A recoil event initiated on the sulfur sublattice of tungsten disulfide (2H polytype, 3-fold W-coordinated, 150-atom supercell at 0 K, r2SCAN+rVV10 lattice constants, recoil along [-0.18 -0.82 1 0.12], 50° from the nearest bond direction, impact parameter 0.8 Å to the W atom 3.9 Å ahead, single trajectory at a 11.9 eV recoil) was studied in r2SCAN molecular dynamics (remark: an atom ends near the limit at which its site counts as vacant), where its number of sulfur vacancies remaining equals 1 and its number of tungsten vacancies remaining equals 0.00.